Relaxed structures from a DFT study of these cases:
- an N vacancy with added H near the interface of Si3N4 on Si(001)
- an N vacancy near the interface of Si3N4 on Si(001)

They can include metastable forms and reference structures, such as a clean host or a free molecule. Learned potentials proposed many of the starting structures, and made any amorphous part.

A periodic cell (H19N71Si163, charge +1, net moment 1 μB), relaxed in r2SCAN:
253
Lattice="11.5491 0 0 0 11.5491 0 0.5542 0.4135 28.1478" pbc="T T T"
N 6.844 3.529 0.027
N 11.379 5.042 0.081
Si 6.574 8.938 0.074
N 6.577 10.62 0.17
H 0.082 6.006 0.265
N 4.018 3.959 0.482
N 4.155 0.175 0.604
Si 9.727 0.446 0.826
Si 9.915 4.555 0.99
Si 9.723 8.452 0.981
Si 2.46 3.474 1.165
Si 5.628 3.798 1.222
Si 2.81 7.725 1.338
Si 2.541 11.508 1.268
Si 5.646 11.397 1.449
Si 5.207 7.824 1.563
Si 9.973 2.366 2.229
Si 2.113 5.668 2.358
Si 9.763 6.382 2.389
Si 5.88 5.8 2.523
Si 9.631 10.19 2.495
Si 5.986 1.915 2.585
Si 2.156 9.628 2.598
Si 2.266 1.808 2.716
Si 5.715 9.661 2.958
Si 8.034 2.159 3.728
Si 0.176 6.053 3.716
Si 0.201 2.147 3.802
Si 7.868 6.045 3.784
Si 0.093 9.875 3.784
Si 3.959 5.766 3.898
Si 7.826 9.838 3.968
Si 4.143 1.929 4.067
Si 3.834 9.726 4.239
Si 0.18 4.106 5.122
Si 7.928 4.072 5.124
Si 0.162 0.22 5.203
Si 7.892 0.267 5.231
Si 0.161 7.921 5.156
Si 4.043 3.924 5.313
Si 3.944 7.69 5.332
Si 7.851 7.878 5.255
Si 4.002 0.119 5.503
Si 9.825 4.054 6.524
Si 9.806 0.177 6.607
Si 2.059 4.028 6.574
Si 6.019 4.027 6.567
Si 2.016 7.84 6.623
Si 5.928 7.832 6.608
Si 9.806 7.853 6.565
Si 2.01 0.199 6.696
Si 6.012 0.182 6.69
Si 9.81 2.147 7.922
Si 9.81 5.943 7.944
Si 2.036 2.15 7.992
Si 5.976 2.143 7.985
Si 2.05 5.928 7.969
Si 5.968 5.927 7.966
Si 2.065 9.763 7.979
Si 5.971 9.752 7.977
Si 9.803 9.766 7.955
Si 7.909 2.146 9.32
Si 4.007 2.151 9.297
Si 7.887 5.945 9.318
Si 11.707 5.929 9.344
Si 4.008 5.954 9.287
Si 7.883 9.736 9.342
Si 4.018 9.771 9.306
Si 11.684 2.148 9.354
Si 11.715 9.742 9.352
Si 4.017 0.181 10.594
Si 7.893 0.179 10.603
Si 11.717 0.17 10.625
Si 3.999 4.068 10.679
Si 7.883 4.063 10.717
Si 11.714 4.058 10.745
Si 4.014 7.844 10.697
Si 7.874 7.817 10.741
Si 11.721 7.817 10.748
Si 5.951 0.217 11.918
Si 2.105 0.2 11.955
Si 5.916 4.084 12.038
Si 9.802 11.663 11.963
Si 2.112 4.079 12.093
Si 9.798 4.069 12.095
Si 2.116 7.829 12.114
Si 5.919 7.828 12.095
Si 9.794 7.788 12.114
Si 9.815 2.05 13.257
Si 2.151 2.102 13.345
Si 5.885 2.124 13.302
Si 2.073 9.848 13.324
Si 5.979 9.866 13.274
Si 9.795 9.761 13.366
Si 2.14 5.932 13.592
Si 5.886 5.913 13.552
Si 9.806 5.92 13.593
Si 7.86 2.011 14.508
Si 11.736 2.016 14.585
Si 4.046 10.01 14.56
Si 7.856 9.744 14.686
Si 11.716 9.77 14.717
Si 4.032 2.193 14.78
Si 7.814 5.858 14.914
Si 11.768 5.925 14.984
Si 4.028 5.936 15.095
Si 7.826 11.732 15.93
Si 7.889 3.74 16.042
Si 4.131 8.219 15.973
Si 11.663 11.721 16.016
Si 4.008 0.27 16.101
Si 11.728 3.786 16.086
Si 7.776 7.872 16.155
Si 11.856 7.971 16.253
Si 4.002 3.834 16.535
Si 9.688 0.662 17.249
H 9.629 9.78 17.153
Si 9.806 3.136 17.26
Si 9.755 8.287 17.309
Si 2.379 8.667 17.404
Si 5.993 11.71 17.389
Si 2.014 11.779 17.4
Si 5.913 8.538 17.469
Si 6.176 3.249 17.578
Si 1.831 3.312 17.708
N 6.07 10.146 18.191
N 2.14 10.241 18.27
N 1.688 1.649 18.485
N 6.158 1.594 18.451
N 2.801 7.414 18.556
N 5.675 7.38 18.749
N 9.825 3.961 18.886
N 6.731 4.38 18.878
N 1.346 4.52 18.927
H 6.447 6.732 18.871
H 11.611 7.183 18.929
H 6.836 10.125 18.876
Si 9.972 11.132 19.343
N 4.026 5.053 19.389
Si 4.212 6.797 19.398
N 11.169 9.87 19.459
Si 8.268 4.164 19.627
Si 1.391 7.325 19.555
Si 9.846 8.708 19.613
Si 11.36 4.253 19.759
Si 1.282 10.132 19.803
Si 0.831 1.368 20.033
H 10.172 1.745 19.985
N 10.702 0.895 20.123
Si 5.375 4.184 20.055
N 8.784 10.092 20.101
Si 6.067 1.906 20.18
Si 2.484 4.869 20.241
N 7.713 2.656 20.649
N 1.699 8.719 20.565
N 0.505 2.921 20.654
H 8.362 1.875 20.759
N 1.779 6.306 20.824
N 1.596 11.533 20.818
H 6.195 8.846 20.902
H 3.998 10.228 20.867
N 9.31 7.785 20.995
N 8.383 5.109 21.067
N 4.209 7.077 21.188
N 10.946 5.069 21.264
N 5.866 0.711 21.462
H 6.518 5.601 21.496
Si 2.639 7.684 21.541
N 5.785 4.902 21.597
Si 8.38 9.264 21.592
Si 9.623 6.191 21.694
N 6.646 9.329 21.68
N 3.119 4.288 21.759
N 3.998 10.392 21.875
Si 11.221 3.472 22.032
Si 8.238 3.722 22.049
Si 4.325 5.592 22.183
Si 2.662 11.462 22.237
N 9.703 2.814 22.328
Si 5.689 10.637 22.27
N 3.18 1.566 22.373
Si 4.896 1.87 22.369
H 11.62 8.741 22.468
Si 2.49 3.084 22.84
H 11.05 11.535 22.818
N 11.322 7.955 23.037
N 2.44 8.061 23.118
N 0.796 3.025 23.208
N 8.985 9.56 23.229
N 9.29 6.433 23.423
N 7.965 3.853 23.738
Si 9.837 8.102 23.832
N 2.109 10.829 23.812
N 10.904 11.535 23.827
N 8.216 0.953 23.868
Si 9.078 2.433 23.888
N 4.247 5.884 23.881
Si 1.123 7.414 23.925
N 5.444 1.99 23.987
N 6.066 10.834 23.986
N 1.378 5.766 24.059
H 4.481 7.945 24.174
Si 9.243 11.092 24.2
Si 2.684 9.232 24.322
N 3.08 3.503 24.379
Si 6.611 0.854 24.533
H 0.617 5.256 24.5
Si 8.392 5.37 24.513
Si 2.837 5.184 24.74
N 4.326 8.815 24.673
Si 11.976 2.741 24.843
Si 0.816 11.537 24.792
N 7.032 6.32 24.897
N 10.261 2.546 25.039
Si 5.491 5.641 25.035
Si 4.446 2.798 25.16
N 1.414 8.417 25.321
Si 5.571 9.769 25.279
N 1.287 1.489 25.55
N 10.108 8.404 25.551
N 5.223 4.155 25.831
N 11.942 4.089 25.893
N 8.818 10.84 25.869
N 9.116 4.913 26.024
Si 10.299 3.741 26.243
N 11.913 10.701 26.159
N 6.588 0.976 26.256
N 6.989 8.85 26.281
Si 11.679 9.024 26.27
N 3.911 1.735 26.389
Si 8.826 9.222 26.362
N 2.802 5.342 26.478
Si 6.754 7.093 26.458
N 4.737 10.575 26.502
N 5.172 6.543 26.566
Si 5.025 0.612 27.04
Si 2.283 1.719 26.984
H 4.043 10.013 26.98
Si 4.423 5.093 27.095
Si 8.019 11.921 27.085
Si 1.402 4.585 27.161
H 10.239 3.245 27.614
Si 8.571 5.085 27.699
N 7.771 6.583 27.7
Si 12 11.06 27.844
N 9.056 1.325 27.923
N 2.032 3.196 27.954
N 11.61 9.229 28.035
N 2.029 11.88 28.022
H 7.743 2.976 28.131
H 8.37 7.307 28.087
H 2.987 8.326 28.054
N 8.853 8.986 28.067

A periodic cell (H19N71Si163, charge +1, net moment 1 μB), relaxed in r2SCAN:
253
Lattice="11.5491 0 0 0 11.5491 0 0.5542 0.4135 28.1478" pbc="T T T"
N 6.85 3.524 0.028
N 11.385 5.044 0.08
Si 6.576 8.931 0.069
N 6.582 10.613 0.173
H 0.084 6.009 0.26
N 4.022 3.964 0.478
N 4.159 0.175 0.607
Si 9.731 0.446 0.825
Si 9.917 4.557 0.979
Si 9.726 8.451 0.98
Si 2.465 3.476 1.158
Si 5.631 3.797 1.216
Si 2.812 7.724 1.336
Si 2.544 11.508 1.267
Si 5.651 11.392 1.448
Si 5.209 7.822 1.561
Si 9.976 2.369 2.224
Si 2.115 5.668 2.354
Si 9.765 6.381 2.384
Si 5.882 5.798 2.519
Si 9.633 10.19 2.493
Si 5.989 1.913 2.58
Si 2.158 9.628 2.596
Si 2.27 1.811 2.712
Si 5.717 9.657 2.957
Si 8.037 2.161 3.723
Si 0.178 6.053 3.711
Si 0.204 2.15 3.796
Si 7.87 6.046 3.779
Si 0.095 9.876 3.781
Si 3.961 5.767 3.893
Si 7.828 9.839 3.965
Si 4.147 1.931 4.062
Si 3.836 9.726 4.236
Si 0.182 4.108 5.118
Si 7.929 4.075 5.12
Si 0.163 0.223 5.197
Si 7.893 0.27 5.225
Si 0.162 7.921 5.152
Si 4.045 3.925 5.308
Si 3.946 7.691 5.327
Si 7.853 7.88 5.251
Si 4.004 0.121 5.497
Si 9.826 4.058 6.52
Si 9.807 0.18 6.6
Si 2.062 4.031 6.568
Si 6.019 4.031 6.562
Si 2.018 7.842 6.618
Si 5.928 7.835 6.603
Si 9.807 7.856 6.561
Si 2.011 0.203 6.688
Si 6.012 0.186 6.684
Si 9.81 2.15 7.916
Si 9.812 5.947 7.94
Si 9.804 9.77 7.95
Si 5.976 2.147 7.979
Si 2.037 2.152 7.986
Si 2.052 5.931 7.963
Si 5.967 5.93 7.961
Si 2.067 9.768 7.97
Si 5.97 9.756 7.971
Si 4.007 2.155 9.291
Si 7.908 2.151 9.313
Si 11.685 2.15 9.345
Si 7.886 5.95 9.312
Si 11.71 5.933 9.338
Si 4.007 5.959 9.285
Si 7.882 9.741 9.335
Si 11.717 9.749 9.343
Si 4.017 9.777 9.3
Si 4.015 0.186 10.59
Si 7.89 0.184 10.596
Si 11.717 0.175 10.619
Si 3.997 4.072 10.674
Si 7.882 4.067 10.709
Si 11.715 4.06 10.736
Si 7.872 7.823 10.734
Si 11.728 7.825 10.737
Si 4.013 7.851 10.693
Si 5.949 0.223 11.913
Si 2.103 0.207 11.952
Si 5.915 4.09 12.031
Si 9.8 11.668 11.955
Si 2.109 4.082 12.087
Si 9.798 4.073 12.083
Si 2.117 7.84 12.114
Si 5.916 7.838 12.091
Si 9.8 7.795 12.094
Si 9.812 2.054 13.248
Si 2.142 2.107 13.344
Si 5.882 2.131 13.296
Si 2.071 9.862 13.328
Si 5.977 9.876 13.275
Si 9.797 9.762 13.35
Si 5.884 5.92 13.541
Si 2.133 5.936 13.585
Si 9.819 5.931 13.569
Si 7.857 2.018 14.502
Si 11.724 2.024 14.585
Si 4.046 10.021 14.569
Si 7.863 9.736 14.674
Si 11.706 9.774 14.713
Si 4.029 2.206 14.773
Si 7.829 5.881 14.878
Si 11.764 5.933 14.981
Si 4.021 5.946 15.083
Si 7.856 11.726 15.909
Si 7.929 3.776 16
Si 4.114 8.217 15.967
Si 11.646 11.726 16.009
Si 3.976 0.297 16.11
Si 11.714 3.794 16.083
Si 7.781 7.869 16.148
Si 11.844 7.978 16.249
Si 3.955 3.84 16.532
H 9.621 9.791 17.144
Si 9.695 0.678 17.285
Si 9.801 3.165 17.289
Si 9.75 8.3 17.314
Si 5.989 11.642 17.32
Si 2.363 8.666 17.402
Si 1.98 11.78 17.41
Si 6.184 3.431 17.504
Si 5.902 8.497 17.452
Si 1.788 3.308 17.724
N 6.065 10.112 18.158
N 2.124 10.24 18.265
H 7.431 1.476 18.392
N 6.402 1.548 18.45
N 1.632 1.641 18.488
N 2.78 7.411 18.546
N 5.654 7.356 18.733
N 6.703 4.463 18.831
N 9.796 4.011 18.881
N 1.316 4.522 18.926
H 6.417 6.697 18.861
H 11.594 7.192 18.925
H 6.821 10.098 18.855
N 3.998 5.042 19.375
Si 4.19 6.784 19.393
Si 9.951 11.15 19.406
N 11.156 9.886 19.455
Si 1.374 7.325 19.553
Si 9.838 8.716 19.619
Si 8.218 4.166 19.652
Si 11.324 4.254 19.764
Si 1.272 10.137 19.807
Si 5.36 4.162 20.032
Si 0.787 1.367 20.059
N 8.762 10.087 20.107
N 10.678 0.865 20.238
Si 2.462 4.863 20.24
Si 6.198 1.93 20.294
H 10.065 1.64 20.462
N 7.687 2.75 20.611
N 1.687 8.72 20.559
N 0.495 2.928 20.656
N 1.765 6.308 20.82
N 1.608 11.536 20.811
H 4.011 10.221 20.875
N 9.313 7.788 20.998
H 6.174 8.795 20.955
N 8.385 5.118 21.088
N 4.194 7.085 21.174
N 10.947 5.072 21.275
N 5.89 0.696 21.495
H 6.557 5.502 21.521
Si 2.627 7.685 21.537
N 5.744 4.889 21.569
Si 8.374 9.252 21.605
Si 9.615 6.186 21.699
N 6.642 9.308 21.703
N 3.103 4.292 21.756
N 4.006 10.393 21.881
Si 11.232 3.483 22.044
Si 8.266 3.649 21.993
Si 4.318 5.598 22.169
Si 2.668 11.462 22.234
N 9.74 2.782 22.333
Si 5.698 10.625 22.29
N 3.189 1.566 22.373
Si 4.902 1.854 22.377
H 11.619 8.761 22.489
Si 2.497 3.086 22.841
H 11.045 11.547 22.819
N 11.325 7.965 23.043
N 2.44 8.063 23.114
N 0.81 3.024 23.212
N 8.986 9.555 23.237
N 9.3 6.433 23.429
N 7.982 3.835 23.701
Si 9.84 8.096 23.838
N 2.115 10.831 23.811
N 10.909 11.527 23.829
N 8.223 0.947 23.88
Si 9.089 2.427 23.882
N 4.248 5.886 23.871
Si 1.126 7.416 23.926
N 5.448 1.988 23.992
N 6.071 10.83 24.001
N 1.379 5.768 24.059
H 4.482 7.942 24.178
Si 9.247 11.089 24.204
Si 2.689 9.233 24.32
N 3.09 3.504 24.377
Si 6.619 0.854 24.538
H 0.618 5.257 24.5
Si 8.392 5.347 24.488
Si 2.84 5.186 24.733
N 4.329 8.814 24.674
Si 11.98 2.737 24.844
Si 0.82 11.535 24.791
N 7.036 6.307 24.885
N 10.268 2.534 25.042
Si 5.492 5.638 25.023
Si 4.451 2.797 25.162
N 1.421 8.417 25.322
Si 5.574 9.764 25.287
N 1.294 1.487 25.551
N 10.114 8.4 25.557
N 5.227 4.155 25.829
N 11.943 4.088 25.893
N 8.825 10.836 25.877
N 9.109 4.896 26.011
Si 10.3 3.733 26.238
N 11.92 10.7 26.16
N 6.591 0.974 26.262
N 6.995 8.843 26.281
Si 11.685 9.023 26.271
N 3.917 1.734 26.392
Si 6.762 7.084 26.444
Si 8.832 9.219 26.364
N 2.805 5.343 26.474
N 4.741 10.569 26.512
N 5.177 6.545 26.555
Si 5.029 0.61 27.042
Si 2.287 1.719 26.983
H 4.041 10.012 26.985
Si 4.428 5.097 27.087
Si 8.022 11.917 27.087
Si 1.405 4.587 27.156
H 10.241 3.244 27.613
Si 8.573 5.078 27.685
N 7.774 6.576 27.69
Si 12.004 11.059 27.844
N 9.054 1.323 27.93
N 2.035 3.198 27.952
N 11.614 9.229 28.037
N 2.032 11.881 28.025
H 7.749 2.971 28.132
H 8.373 7.3 28.076
H 2.988 8.326 28.053
N 8.855 8.978 28.069

A periodic cell (H19N71Si163, charge +1, net moment 1 μB), relaxed in r2SCAN:
253
Lattice="11.5491 0 0 0 11.5491 0 0.5542 0.4135 28.1478" pbc="T T T"
N 6.846 3.52 0.027
N 11.381 5.044 0.078
Si 6.58 8.926 0.078
N 6.58 10.609 0.17
H 0.092 6.003 0.277
N 4.024 3.954 0.479
N 4.157 0.161 0.607
Si 9.729 0.444 0.83
Si 9.915 4.553 0.983
Si 9.728 8.447 0.981
Si 2.464 3.475 1.166
Si 5.633 3.791 1.223
Si 2.813 7.723 1.339
Si 2.542 11.503 1.273
Si 5.651 11.386 1.452
Si 5.21 7.816 1.564
Si 9.975 2.366 2.229
Si 2.116 5.667 2.359
Si 9.765 6.378 2.387
Si 5.883 5.793 2.525
Si 9.634 10.185 2.495
Si 5.989 1.907 2.585
Si 2.157 9.624 2.601
Si 2.269 1.807 2.716
Si 5.719 9.652 2.96
Si 8.036 2.156 3.729
Si 0.177 6.049 3.715
Si 0.203 2.145 3.802
Si 7.87 6.042 3.784
Si 0.095 9.871 3.786
Si 3.961 5.762 3.899
Si 7.83 9.835 3.969
Si 4.146 1.925 4.067
Si 3.837 9.722 4.24
Si 0.182 4.103 5.123
Si 7.929 4.07 5.125
Si 0.162 0.218 5.203
Si 7.893 0.264 5.231
Si 0.161 7.916 5.157
Si 4.044 3.92 5.314
Si 3.945 7.687 5.332
Si 7.853 7.875 5.256
Si 4.003 0.115 5.503
Si 9.825 4.053 6.525
Si 9.806 0.175 6.607
Si 2.061 4.026 6.574
Si 6.019 4.026 6.568
Si 2.017 7.837 6.623
Si 5.928 7.83 6.608
Si 9.806 7.85 6.567
Si 2.01 0.197 6.695
Si 6.012 0.18 6.69
Si 9.809 2.145 7.922
Si 9.81 5.941 7.946
Si 2.036 2.147 7.992
Si 5.976 2.141 7.985
Si 2.051 5.926 7.97
Si 5.967 5.925 7.967
Si 2.065 9.761 7.978
Si 5.97 9.75 7.978
Si 9.803 9.764 7.956
Si 7.908 2.146 9.32
Si 4.006 2.151 9.297
Si 7.885 5.944 9.319
Si 11.707 5.928 9.344
Si 4.007 5.953 9.29
Si 7.881 9.735 9.342
Si 4.017 9.771 9.306
Si 11.683 2.147 9.353
Si 11.714 9.741 9.351
Si 4.015 0.181 10.595
Si 7.89 0.178 10.603
Si 11.715 0.169 10.623
Si 3.998 4.067 10.681
Si 7.88 4.062 10.717
Si 11.713 4.057 10.745
Si 4.013 7.845 10.699
Si 7.87 7.817 10.742
Si 11.722 7.817 10.746
Si 5.948 0.219 11.919
Si 2.101 0.201 11.954
Si 5.914 4.083 12.041
Si 9.8 11.663 11.961
Si 2.11 4.078 12.094
Si 9.796 4.069 12.094
Si 2.114 7.83 12.116
Si 5.916 7.83 12.099
Si 9.794 7.787 12.11
Si 9.81 2.049 13.255
Si 2.144 2.101 13.346
Si 5.882 2.123 13.305
Si 2.071 9.852 13.325
Si 5.977 9.87 13.278
Si 9.793 9.76 13.36
Si 2.138 5.932 13.592
Si 5.883 5.913 13.553
Si 9.803 5.921 13.59
Si 7.859 2.011 14.51
Si 11.727 2.018 14.586
Si 4.042 10.019 14.564
Si 7.86 9.747 14.685
Si 11.71 9.774 14.714
Si 4.024 2.194 14.778
Si 7.813 5.858 14.911
Si 11.764 5.925 14.982
Si 4.023 5.933 15.098
Si 7.839 11.731 15.933
Si 7.885 3.744 16.036
Si 4.133 8.221 15.968
Si 11.644 11.723 16.017
Si 4.007 0.281 16.11
Si 11.707 3.788 16.086
Si 7.775 7.873 16.151
Si 11.85 7.973 16.246
Si 3.989 3.825 16.54
H 9.627 9.786 17.151
Si 9.686 0.682 17.276
Si 9.791 3.155 17.279
Si 9.752 8.293 17.305
Si 2.375 8.666 17.391
Si 6.005 11.717 17.388
Si 1.996 11.781 17.39
Si 5.913 8.542 17.467
Si 6.171 3.265 17.571
Si 1.803 3.312 17.709
N 6.069 10.149 18.192
N 2.134 10.242 18.258
N 6.202 1.601 18.436
N 1.636 1.637 18.492
N 2.794 7.422 18.554
N 5.676 7.376 18.74
N 6.695 4.42 18.84
H 6.413 6.677 18.798
N 9.805 4.001 18.878
N 1.325 4.522 18.929
H 11.6 7.204 18.923
H 6.838 10.122 18.874
N 4.019 5.059 19.395
Si 4.212 6.8 19.389
N 11.156 9.89 19.448
Si 9.936 11.147 19.377
Si 1.38 7.343 19.546
Si 8.22 4.139 19.641
Si 9.843 8.709 19.608
Si 11.328 4.252 19.754
Si 1.27 10.138 19.779
Si 0.746 1.363 20.028
Si 5.383 4.166 20.061
N 8.766 10.074 20.096
N 10.654 0.851 20.245
Si 6.26 1.887 20.17
Si 2.471 4.897 20.219
H 10.036 1.632 20.434
N 7.71 2.726 20.61
N 1.688 8.739 20.561
N 0.496 2.916 20.656
N 1.764 6.327 20.819
N 1.611 11.545 20.802
H 6.193 8.841 20.914
H 4.033 10.232 20.851
N 9.322 7.783 20.999
N 8.39 5.103 21.08
H 3.119 1.784 21.191
N 4.198 7.109 21.179
N 10.953 5.067 21.271
N 5.914 0.724 21.475
H 6.573 5.537 21.531
Si 2.627 7.699 21.529
N 5.762 4.922 21.589
Si 8.382 9.252 21.593
N 3.1 4.324 21.749
Si 9.61 6.176 21.689
N 6.648 9.325 21.689
N 4.022 10.408 21.857
Si 11.223 3.481 22.033
Si 8.266 3.636 21.983
N 3.202 1.623 22.204
Si 4.333 5.633 22.167
Si 2.646 11.391 22.216
Si 5.048 1.965 22.342
N 9.743 2.779 22.345
Si 5.719 10.651 22.275
H 11.612 8.736 22.454
Si 2.471 3.183 22.849
H 11.04 11.563 22.813
N 11.329 7.963 23.045
N 2.442 8.084 23.108
N 0.806 3.037 23.213
N 8.988 9.552 23.233
N 9.3 6.425 23.425
N 7.973 3.826 23.699
Si 9.839 8.091 23.831
N 2.144 10.861 23.813
N 10.913 11.524 23.824
N 8.221 0.945 23.884
Si 9.085 2.428 23.887
N 4.247 5.889 23.876
Si 1.132 7.425 23.92
N 5.407 1.937 24.001
N 6.082 10.819 23.994
N 1.391 5.775 24.065
H 4.492 7.945 24.159
Si 9.247 11.083 24.201
Si 2.702 9.233 24.329
N 3.099 3.495 24.373
Si 6.621 0.833 24.546
H 0.626 5.271 24.511
Si 8.391 5.341 24.482
Si 2.849 5.194 24.745
N 4.339 8.808 24.67
Si 11.973 2.741 24.848
Si 0.816 11.546 24.793
N 7.037 6.303 24.884
N 10.267 2.531 25.046
Si 5.496 5.636 25.023
Si 4.453 2.787 25.175
N 1.428 8.429 25.318
Si 5.585 9.756 25.283
N 1.3 1.494 25.546
N 10.118 8.399 25.552
N 5.229 4.149 25.823
N 11.943 4.093 25.892
N 8.825 10.832 25.875
N 9.104 4.889 26.01
Si 10.298 3.733 26.243
N 11.924 10.704 26.157
N 6.589 0.971 26.264
N 6.996 8.839 26.277
Si 11.684 9.027 26.268
N 3.914 1.731 26.401
Si 6.764 7.08 26.444
Si 8.833 9.213 26.364
N 2.81 5.333 26.478
N 4.737 10.566 26.497
N 5.18 6.536 26.556
Si 5.028 0.6 27.047
Si 2.285 1.719 26.993
H 4.059 9.997 26.989
Si 4.435 5.089 27.093
Si 8.024 11.913 27.09
Si 1.403 4.584 27.162
H 10.248 3.239 27.615
Si 8.572 5.073 27.687
N 7.777 6.573 27.689
Si 12.001 11.06 27.846
N 9.056 1.321 27.928
N 2.032 3.196 27.954
N 11.612 9.232 28.031
N 2.03 11.878 28.026
H 7.745 2.968 28.132
H 8.375 7.296 28.08
H 2.992 8.326 28.054
N 8.857 8.975 28.067
